DFT results

Q: What does DFT-PBEsol give for Sr$_2$Ru$_4$Ge$_2$AsP (Amm2) ((100)-plane biaxial strain: +1%)?
A: The softest optical mode frequency at q = 0 (negative if unstable) is 105.5 cm⁻¹.